First-principles data

Within HSE06 fit to orders, Monte Carlo, Cu2NiCl6 in C2/m (transition: Néel) (remark: from a model that lacks a coupling along its rows) is found to have a T_N from exchange constants fitted to HSE06 energies of spin configurations of 30 K.
Within r2SCAN+rVV10, GeSi2Se6 in Fdd2 is found to have a volume per atom of 26.1 A^3/atom.
Within r2SCAN meta-GGA, FePd2Al4 in R-3m is found to have a volume per atom of 14.8 A^3/atom.
Within HSE06 hybrid DFT, BaCoO2 in C2 is found to have a calculated minimum direct band gap of 2.19 eV and a calculated electronic band gap E_g with SOC included of 2.18 eV.
A (111)-oriented surface of B2 AuZn in Pm-3m was studied in r2SCAN meta-GGA, where its work function equals 4.59 eV.
Li2AlMoO4 in R-3m was studied in r2SCAN+U (remark: the magnetic order is undecided), where its magnetization M equals 0.04 μB per atom.
Fe7Ta3O18 in P312 was studied in r2SCAN meta-GGA, where its energy above the lowest-energy combination of other phases equals 76 meV/atom.
CsCdAs in P-6m2 (nonmagnetic calculation) was studied in r2SCAN+rVV10, where its ΔH_f equals -0.53 eV/atom.
ScCo2Sn in P4/mmm was studied in r2SCAN meta-GGA, where its calculated electronic band gap equals 0.00 eV.
Within r2SCAN meta-GGA, Be3In2O4 in P42/nnm is found to have a volume per atom of 12.2 A^3/atom.
TiFe2Ni4Zn2Al3 in P-3m1 was studied in DFT (PBEsol), where its ΔH_f equals -0.45 eV/atom.
modderite (cobalt monoarsenide) (double counting: fixed, bands: pbesol, kelvin: 600) was studied in PBEsol+DMFT at 600 K with a fixed double counting, where its magnetic-ion character at the poorer band edge in DMFT, set to 0 if gapless or if a wide band determines the gap equals 0.00 %.